First-principles data

Task: estimate the optB86b-vdW result for LuZnGe in No. 194.
Answer: density of electronic states g(E) within roughly 0.2 eV on either side of the Fermi level 0.480 states/eV per atom

Q: What does OFR2 give for Al5N3PAs in No. 44?
A: The density of electronic states g(E) within roughly 0.2 eV on either side of the Fermi level is 0.036 states/eV per atom.